Simulation summary

According to transition-state theory on PBE0-D3(BJ), the gas-phase reaction GaMe2(iBu) → GaHMe2 + Me2C=CH2 (remark: not checked against measurements) has a log10 k_uni (s⁻¹) in the high-pressure limit at 200 °C of -1.6, a log10 k_uni (s⁻¹) in the high-pressure limit at 300 °C of 0.9 and a log10 k_uni (s⁻¹) in the high-pressure limit at 400 °C of 2.6.
According to RPBE, the Σ11 (113)[1-10] symmetric tilt grain boundary in fcc Ir (0 K tensile test normal to the GB at fixed cross section, bicrystal model with 22 sites, 2.7 Å smallest width and 13 Å GB spacing, plane waves up to 450 eV, elongation relative to the clean bicrystal, tension positive) has a normal stress at 0% elongation of 0.4 GPa, a normal stress at 3% elongation of 15.5 GPa, a normal stress at 6% elongation of 26.6 GPa and a normal stress at 9% elongation of 33.6 GPa.
At the r²SCAN+rVV10 level, SiHCl3 adsorbed on H/Si0.5Ge0.5(100)-(2×1) (two H per dimer, one on each atom) (surface cell area 1.22 nm²) (remark: one random arrangement of the alloy) shows a change in the cell's dipole moment on adsorption (positive if its positive end points outward) of -0.12 e Å, a zero-point vibrational energy correction to E_ads of 0.01 eV and a harmonic ΔS of adsorption at 250 °C and 1 bar of -149 J/(mol K).
According to ωB97M-V/SMD//B3LYP-D4, the wet-chemical oxidation by aqueous HO2⁻ of the Si-Si bond of Si(OH)F-Si on a Si(100)-like edge of a 10-atom Si cage cluster passivated with H (explicit solvation by 3 extra waters, 1 molar etchant, oxidation in more than one elementary step) (remark: this method missed its lab check; rough, as its top isn't a saddle) has a gas-phase electronic component of the free-energy barrier at 25 °C of 39.4 kJ/mol, a continuum solvation contribution to the Gibbs energy of activation at 25 °C of -0.7 kJ/mol, a ΔZPE‡ at 25 °C of -6.4 kJ/mol, a thermal enthalpy part of the Gibbs energy barrier at 25 °C of -2.3 kJ/mol and an entropy correction (-TΔS) to the Gibbs activation energy at 25 °C of 7.0 kJ/mol.
According to r²SCAN, a dangling bond on an N atom bonded to two Si, near Si3N4/polar-GaN interfaces (1.8 Å into the amorphous Si3N4 from interface 2, the N face, (000-1), of GaN against Si3N4, total charge 0, reaction: among the atoms of N• + H2, a step that breaks N-H and N-H and forms N-H) (remark: one path at one site in one model; a more direct path may be much lower; more than one step, with one saddle converged; the products have a lower arrangement; not checked against measurements) has a barrier height for the reverse reaction of 0.12 eV.
According to LAK on r²SCAN geometries, a Ga atom (bonded to 4 O at 1.83 to 1.90 Å) in amorphous InGaZnO4 (cooled at 270 K/ps) (defect-free, quenched sample 1) (remark: such values missed their lab check; a learned potential made the glass) has a ⁷¹Ga quadrupole coupling constant (C_Q) of 30.3 MHz.
According to r²SCAN, an O atom (neighbours Ga at 1.85 Å (which has 3 O), Zn at 1.95 Å (4 O), Zn at 1.95 Å (3 O); 2.36 Å from the defect) at an O vacancy holding one H (charge 0; as H on metal; the missing O was bonded to 1 Ga and 3 Zn; nearest metals Ga at 1.7 Å, Zn at 2.0 Å, Zn at 2.0 Å, Zn at 2.2 Å and Zn at 3.1 Å) in a-Ga-Zn-O (cation ratio Ga:Zn = 1:5) (remark: a learned potential made the glass; this form is never the stable one in HSE06) has an atomic s spin population ρs in the PAW sphere of 0.004 electrons and an on-site p spin magnetisation within the PAW radius of 0.044 electrons.
At the ωB97M-V//ωB97X-D3(BJ) level, the gas-phase dissociative electron attachment e⁻ + GaMe(nBu) → GaMe + nBu⁻ (remark: not checked against measurements) shows a thermodynamic energy threshold E_thr at 0 K of 1.22 eV.